Ba24O40PSi7 in No. 119, (100)-oriented surface by DFT (r2SCAN) => surface energy 0.9 J/m2